Calculated properties

Al₂AuPd [P3̄m1, #164]; DFT (PBEsol) (remark: doubtful: the cell is unstable against strain in DFT); elastic stiffness c11 112.1 GPa; elastic stiffness c12 131.8 GPa; elastic stiffness c13 106.2 GPa; elastic stiffness c44 60.67 GPa
Co₂Cu₃Ni₂ [Imm2, #44], under uniaxial strain of -1.5% in the [001] direction; r2SCAN meta-GGA; maximum first-shell bond length around copper 2.531 Å; mean transverse normal strain 0.470 %
ZrB₁₂ (zirconium dodecaboride) [Fm3̄m, #225], +2.4% biaxial strain in (111), no Poisson relaxation; HSE06 hybrid DFT; calculated VBM–CBM gap 0.0 eV; vs experimental value: unstrained ZrB12 (Fm-3m): band gap = 0 eV (a metal, no gap)
Zn4Sn2Te3Se3 [C2/m]; PET-OMat-S (machine-learned potential) (remark: without LO-TO splitting); highest Γ-point phonon frequency 209 cm⁻¹